{"formula": "Ru(CH3NC(CH3)NCH2)* → Ru* + CH3NC(CH3)NCH2* on the Al-terminated RuAl(100) surface", "xc": "rev-vdW-DF2", "remark": "this method missed its lab check", "forward barrier E_a,fwd, referenced to the adsorbed reactant [eV]": 1.37}
{"formula": "the reaction Ru(C2H5)Cp(CO)2* → Ru(C2H4)Cp(CO)2* + H* on Ru(0001) precovered with 1.3 (Cp) per nm²", "case": "1.59 nm² cell", "xc": "optB88-vdW//rev-vdW-DF2", "remark": "the same calculation in rev-vdW-DF2 missed its lab check on clean surfaces' barriers", "forward barrier E_a,fwd, referenced to the adsorbed reactant [eV]": 0.88, "transition-state energy relative to the gas-phase reactant [eV]": -1.82, "ΔΔE_TS (covered − clean, each vs. gas phase) [eV]": 0.06}
{"formula": "SiCl(CH3)3(a) → Si(CH3)3(a) + Cl(a) on the W(110) facet", "xc": "r2SCAN+rVV10//rev-vdW-DF2", "remark": "the same calculation in rev-vdW-DF2 missed its lab check", "forward barrier E_a,fwd, referenced to the adsorbed reactant [eV]": 0.44, "transition-state energy relative to the gas-phase reactant [eV]": -0.35}
{"formula": "CH2CH* dissociation to CH2C* + H* on Ni-terminated δ-Ni2Si(100) (cell axes ordered b < a < c)", "xc": "r2SCAN+rVV10//rev-vdW-DF2", "remark": "the same calculation in rev-vdW-DF2 missed its lab check", "forward barrier E_a,fwd, referenced to the adsorbed reactant [eV]": 0.88}
{"formula": "*H2O → *OH + *H on Mo(110) predosed with bromine to 6.2 atoms nm⁻²", "case": "supercell area of 1.12 nm²", "xc": "optB88-vdW//rev-vdW-DF2", "remark": "the same calculation in rev-vdW-DF2 missed its lab check on clean surfaces' barriers", "forward barrier E_a,fwd, referenced to the adsorbed reactant [eV]": 0.64, "reverse reaction barrier with respect to separately adsorbed products [eV]": 1.78, "ΔΔE_TS (covered − clean, each vs. gas phase) [eV]": 0.21}
{"formula": "scission of SiCl3I* into SiCl2I* and Cl* on Si-terminated MnP-type RhSi(011) (cell axes ordered b < a < c)", "xc": "r2SCAN+rVV10//rev-vdW-DF2", "remark": "the same calculation in rev-vdW-DF2 missed its lab check; further bonds break past the saddle", "forward barrier E_a,fwd, referenced to the adsorbed reactant [eV]": 0.47, "transition-state energy relative to the gas-phase reactant [eV]": -0.25}
{"formula": "the reaction CH3Cl* → CH3* + Cl* on Si-terminated tetragonal MoSi2(112)", "xc": "optB88-vdW//rev-vdW-DF2", "remark": "the same calculation in rev-vdW-DF2 missed its lab check", "forward barrier E_a,fwd, referenced to the adsorbed reactant [eV]": 0.61, "transition-state energy relative to the gas-phase reactant [eV]": 0.21}
{"formula": "the reaction Si3H8* → SiH3SiH2SiH2* + H* on Si/Ti-terminated C54-TiSi2(131) (axes a < b < c)", "xc": "optB88-vdW//rev-vdW-DF2", "remark": "the same calculation in rev-vdW-DF2 missed its lab check; it probably has a faster way to split", "forward barrier E_a,fwd, referenced to the adsorbed reactant [eV]": 0.09, "transition-state energy relative to the gas-phase reactant [eV]": -1.80}
{"formula": "CCCC* dissociation into CCC* and C* on the Al/Rh-terminated RhAl(110) surface", "xc": "RPBE//rev-vdW-DF2", "forward barrier E_a,fwd, referenced to the adsorbed reactant [eV]": 2.34}
{"formula": "surface step Co(CH2CHCH2)(ads) → Co(ads) + CH2CHCH2(ads) on CoSi2(111) with Si termination", "xc": "rev-vdW-DF2", "remark": "this method missed its lab check", "forward barrier E_a,fwd, referenced to the adsorbed reactant [eV]": 0.94}
{"formula": "formation of Al(Me-amd)(CH3)* and CH3* from Al(Me-amd)(CH3)2* at the Al/Co-terminated (110) surface of CoAl", "case": "Me-amd: N,N'-dimethylacetamidinate", "xc": "rev-vdW-DF2", "remark": "this method missed its lab check; a bond is so stretched that an adsorbate may be little more than its pieces", "forward barrier E_a,fwd, referenced to the adsorbed reactant [eV]": 0.31}
{"formula": "the reaction CH2NCH* → CH2NC* + H* on Cu(111)", "xc": "optB88-vdW//rev-vdW-DF2", "remark": "the same calculation in rev-vdW-DF2 missed its lab check", "forward barrier E_a,fwd, referenced to the adsorbed reactant [eV]": 0.93}
{"formula": "O3* → O2* + O* on Rh(111) precovered with 9.9 O/nm²", "case": "supercell area of 1.01 nm²", "xc": "rev-vdW-DF2", "remark": "this method missed its lab check on clean surfaces' barriers; the layer rearranges into a higher form than its reference, and a lower one may exist; it may split as it lands; the saddle has no imaginary mode on a rigid slab; the search may have missed a lower arrangement of the layer", "forward barrier E_a,fwd, referenced to the adsorbed reactant [eV]": 0.18}
{"formula": "reaction Hacac* → acac* + H* on Sc/Si-terminated ScSi(010) (axes c < a < b)", "case": "Hacac: acetylacetone (enol), acac: acetylacetonate", "xc": "r2SCAN+rVV10//rev-vdW-DF2", "remark": "the same calculation in rev-vdW-DF2 missed its lab check; the program warned about an electronic state", "forward barrier E_a,fwd, referenced to the adsorbed reactant [eV]": 0.84, "transition-state energy relative to the gas-phase reactant [eV]": -2.08}
{"formula": "SiF2CH3(ads) → CH3(ads) + SiF2(ads) on mixed-terminated (Co/Si) CoSi(100)", "xc": "RPBE//rev-vdW-DF2", "forward barrier E_a,fwd, referenced to the adsorbed reactant [eV]": 0.88}
{"formula": "SiH2F2* → SiH2F* + F* step on the Si-terminated IrSi(011) slab (axes b < a < c)", "xc": "RPBE//rev-vdW-DF2", "remark": "the path may rise further; only an estimate, as no saddle converged; the reactant is unbound in this method, so this means little", "forward barrier E_a,fwd, referenced to the adsorbed reactant [eV]": 0.80}
{"formula": "Al(CH3)2F* → Al(CH3)2* + F* on the Al-terminated Al3Ta(110) surface", "xc": "optB88-vdW//rev-vdW-DF2", "remark": "the same calculation in rev-vdW-DF2 missed its lab check", "forward barrier E_a,fwd, referenced to the adsorbed reactant [eV]": 0.65, "transition-state energy relative to the gas-phase reactant [eV]": -0.90}
{"formula": "the reaction Ta(NH2)Br* → Ta(NH)Br* + H* on N-terminated ε-TaN(10-11)", "xc": "optB88-vdW//rev-vdW-DF2", "remark": "the same calculation in rev-vdW-DF2 missed its lab check", "forward barrier E_a,fwd, referenced to the adsorbed reactant [eV]": 0.91}
{"formula": "F–P bond scission of PF* to F* + P* over the Al/Ni termination of NiAl(110)", "xc": "RPBE//rev-vdW-DF2", "remark": "the saddle is mainly another motion than the bond's breaking", "forward barrier E_a,fwd, referenced to the adsorbed reactant [eV]": 0.48}
{"formula": "bond scission in CCHCO* to give CHC* and CO* on Ir(111) with a pre-existing CH3C adlayer of density 4.8 nm⁻²", "case": "supercell area of 1.03 nm²", "xc": "optB88-vdW//rev-vdW-DF2", "remark": "the same calculation in rev-vdW-DF2 missed its lab check on clean surfaces' barriers", "forward barrier E_a,fwd, referenced to the adsorbed reactant [eV]": 0.89, "reverse reaction barrier with respect to separately adsorbed products [eV]": 0.92, "ΔΔE_TS (covered − clean, each vs. gas phase) [eV]": 0.44}
{"formula": "CH2NH* → CH2* + NH* on Si-terminated tetragonal WSi2(112)", "xc": "rev-vdW-DF2", "remark": "this method missed its lab check", "forward barrier E_a,fwd, referenced to the adsorbed reactant [eV]": 1.35, "transition-state energy relative to the gas-phase reactant [eV]": -0.48}
{"formula": "MoF4* → MoF3* + F* on the Si-terminated Mo3Si(110) surface", "xc": "r2SCAN+rVV10//rev-vdW-DF2", "remark": "the same calculation in rev-vdW-DF2 missed its lab check; a bond is so stretched that an adsorbate may be little more than its pieces", "forward barrier E_a,fwd, referenced to the adsorbed reactant [eV]": 0.14}
{"formula": "CH3CH_ads → CH3C_ads + H_ads step on the Ru/Si-terminated surface of CsCl-type RuSi(110)", "xc": "optB88-vdW//rev-vdW-DF2", "remark": "the same calculation in rev-vdW-DF2 missed its lab check", "forward barrier E_a,fwd, referenced to the adsorbed reactant [eV]": 0.19}
{"formula": "the reaction CNH* → CN* + H* on Ni(111)", "xc": "r2SCAN+rVV10//rev-vdW-DF2", "remark": "the same calculation in rev-vdW-DF2 missed its lab check", "forward barrier E_a,fwd, referenced to the adsorbed reactant [eV]": 0.89}
{"formula": "the reaction HMe-amd* → Me-amd* + H* on Al/Sc-terminated Al3Sc(111)", "case": "HMe-amd: N,N'-dimethylacetamidine, Me-amd: N,N'-dimethylacetamidinate", "xc": "optB88-vdW//rev-vdW-DF2", "remark": "the same calculation in rev-vdW-DF2 missed its lab check", "forward barrier E_a,fwd, referenced to the adsorbed reactant [eV]": 0.77, "transition-state energy relative to the gas-phase reactant [eV]": -1.04}
{"formula": "the reaction CH3NCH2* → CH3NCH* + H* on Si-terminated NiSi2(111)", "xc": "rev-vdW-DF2", "remark": "this method missed its lab check", "forward barrier E_a,fwd, referenced to the adsorbed reactant [eV]": 0.84, "transition-state energy relative to the gas-phase reactant [eV]": -0.51}
{"formula": "reaction Pt(CH3C(O)CHC(CH2)O)* → Pt* + CH3C(O)CHC(CH2)O* on Si-terminated PtSi(011) (axes b < a < c)", "xc": "optB88-vdW//rev-vdW-DF2", "remark": "the same calculation in rev-vdW-DF2 missed its lab check", "forward barrier E_a,fwd, referenced to the adsorbed reactant [eV]": 0.25}
{"formula": "CH3N* → CH3* + N* on the Si-terminated Mo5Si3(110) surface", "xc": "RPBE//rev-vdW-DF2", "forward barrier E_a,fwd, referenced to the adsorbed reactant [eV]": 2.29}